Calculated properties

formula & case & functional & remark & most stable defect charge state with the Fermi energy at the amorphous InGaZnO$_4$ valence-band edge [e] & stable charge q with the Fermi energy at the amorphous InGaZnO$_4$ conduction-band edge [e] \\
\hline
interstitial Zn near a-SiO$_2$ on a-InGaZnO$_4$, model 2 & host a-SiO$_2$, depth from interface 1: 0.7 Å, bonded neighbors: 4 O at q = +2, 4 O at q = 0 & r2SCAN & one site in one model; shallow levels aren't counted; includes a wider rearrangement of the stack & 2 & 0.00 \\